Q: What does PET-MAD-S 1.6 (machine-learned potential) give for InYSn2 [#123]?
A: The cell volume per atom is 25.5 A^3/atom.

Q: What does PET-MAD-S 1.6 (machine-learned potential) give for NaZnAs [#187]?
A: The cell volume per atom is 22.5 A^3/atom.

Q: What does HSE06 give for ScTiAg2 [Pmma]?
A: The theoretical energy gap is 0.00 eV.

Q: What does MACE-MPA-0 (machine-learned potential) give for LaRhP [#109] (uniaxially strained by -2.4% along [110], zero transverse strain) (remark: without LO-TO splitting)?
A: The highest optical phonon frequency at Γ is 278 cm⁻¹.

Task: estimate the PBEsol result for CaZnO2 [#63].
Answer: cell volume per atom 12.2 A^3/atom

Task: estimate the HSEsol result for Ca3GaO [#221] ((001) biaxial strain, ε = -1.6%).
Answer: density of states within about 0.2 eV of the Fermi energy 0.502 states/eV per atom

Q: What does rev-vdW-DF2 give for Cs3AuI2 [#139] (at the lattice parameters of Rb3AuI2)?
A: The theoretical energy gap is 2.66 eV.

Q: What does r²SCAN+D3(BJ)-ATM give for defect stannite ZnIn2Se4?
A: The formation enthalpy is -0.75 eV/atom.

Q: What does r²SCAN+D3(BJ)-ATM give for Ca5NbO6 [#12] (remark: doubtful: a missing or small moment may come from starting with too little spin, or none)?
A: The density of states within about 0.4 eV of the Fermi energy is 0.502 states/eV per atom.

Q: What does r²SCAN+SOC give for KAgAsCl6 [#5]?
A: The cell volume per atom is 29.3 A^3/atom.

Q: What does r²SCAN give for CsK4Cl5 [#71] (remark: without LO-TO splitting)?
A: The highest optical phonon frequency at Γ is 180 cm⁻¹.

Q: What does HSE06 give for HfNb5Pd2 [#71]?
A: The density of states within about 0.2 eV of the Fermi energy is 0.815 states/eV per atom.

Task: estimate the r²SCAN result for CaNi3Al2 [#191] (2 GPa) (remark: doubtful).
Answer: density of states within about 0.2 eV of the Fermi energy 0.375 states/eV per atom

Q: What does PBEsol give for Mg4ZnO5 [R-3m] (at 3 GPa) (remark: without LO-TO splitting)?
A: The highest optical phonon frequency at Γ is 679 cm⁻¹.

Task: estimate the r²SCAN result for WNi4 [#139] (at the lattice parameters of WRh4).
Answer: density of states within about 0.2 eV of the Fermi energy 1.167 states/eV per atom, spin polarization around the Fermi energy -46.89 % and highest spin magnetic moment among all atomic sites 0.957 μB

Q: What does WC give for Rb4HICl2 [Cmmm]?
A: The theoretical energy gap is 3.76 eV.